Computed values

1. Fe2CoPt [Pmmm]: SevenNet-0 (machine-learned potential) cell volume per atom 12.3 Å3/atom